{"formula": "ScFe₆Ge₄", "sg": "R3̄m", "xc": "PBEsol", "remark": "not the ground state", "formation energy [eV/atom]": -0.32}
{"formula": "ZrNiGe", "sg": "P6₃mc", "xc": "r2SCAN", "formation energy [eV/atom]": -0.83}
{"formula": "ordered In₀.₅Al₀.₅S", "sg": "I4/mcm", "xc": "PBEsol", "formation energy [eV/atom]": -0.85}
{"formula": "SrPbCuO2F2", "sg": "Cmcm", "xc": "PBEsol", "formation energy [eV/atom]": -2.05}
{"formula": "Yb₄H₄Br₃Cl", "sg": "I4mm", "xc": "HSE06", "formation energy [eV/atom]": -1.48}
{"formula": "In₇GaSe₅S₃", "sg": "P3m1", "xc": "rVV10", "formation energy [eV/atom]": -0.52}
{"formula": "Fe2Ga3", "sg": "P-3m1", "xc": "MACE-MPA-0 (machine-learned potential)", "formation energy [eV/atom]": -0.14}
{"formula": "lithium oxide", "sg": "P4₂/mnm", "xc": "LDA", "remark": "doubtful: it includes the strain energy of another functional's geometry", "formation energy [eV/atom]": -1.96, "measured": "Li2O (fluorite type, Fm-3m): formation enthalpy = -142.4 kcal/mol (298 K)"}
{"formula": "MoCoNi₂Si₅", "sg": "Imm2", "xc": "MS1", "remark": "doubtful: it includes the strain energy of another functional's geometry", "formation energy [eV/atom]": -0.18}
{"formula": "Pb₅S₂SeTe₂", "sg": "Imm2", "xc": "revTPSS", "remark": "doubtful: it includes the strain energy of another functional's geometry", "formation energy [eV/atom]": -0.47}
{"formula": "MgCd7Si4", "sg": "P-43m", "xc": "r2SCAN", "formation energy [eV/atom]": 0.16}
{"formula": "Tl₃AlGa₂Se₄Te₂", "sg": "Cm", "xc": "r2SCAN+D3(BJ)", "formation energy [eV/atom]": -0.40}
{"formula": "Ti4N3", "sg": "I4/mmm", "xc": "HSE06", "remark": "doubtful: it includes the strain energy of another functional's geometry", "formation energy [eV/atom]": -1.65}
{"formula": "TiW₇O₁₆", "sg": "P1", "xc": "PBEsol", "formation energy [eV/atom]": -1.91}
{"formula": "ordered HgSe₀.₄Te₀.₆", "sg": "Imm2", "xc": "r2SCAN", "formation energy [eV/atom]": -0.21}
{"formula": "Rh2Al5", "sg": "P63/mmc", "xc": "PET-OMat-S (machine-learned potential)", "formation energy [eV/atom]": -0.72}
{"formula": "K₂NaInI₄", "sg": "P2/m", "xc": "HSE06", "formation energy [eV/atom]": -1.34}
{"formula": "Pd8Au2Te", "sg": "C2/m", "xc": "PET-MAD-S 1.6 (machine-learned potential)", "formation energy [eV/atom]": -0.14}
{"formula": "Ga₅BAs₆", "sg": "Pm", "xc": "PET-OMAD-S (machine-learned potential)", "formation energy [eV/atom]": -0.18}
{"formula": "Cs₂CuAgCrTe₄", "sg": "Cm", "xc": "SevenNet-0 (machine-learned potential)", "formation energy [eV/atom]": -0.54}
{"formula": "Cs₂TiBr₅I", "sg": "I4mm", "xc": "LDA", "remark": "doubtful: it includes the strain energy of another functional's geometry", "formation energy [eV/atom]": -1.82}
{"formula": "Na₃Ca₂BiO₆", "sg": "Fddd", "xc": "MACE-MPA-0 (machine-learned potential)", "formation energy [eV/atom]": -2.07}
{"formula": "Li₂NbVSe₄", "sg": "P6̄m2", "xc": "vdW-DF3-opt1", "remark": "doubtful: it includes the strain energy of another functional's geometry", "formation energy [eV/atom]": -1.10}
{"formula": "Ca2Al3Se6", "sg": "C2/m", "xc": "PET-MAD-S 1.6 (machine-learned potential)", "formation energy [eV/atom]": -1.33}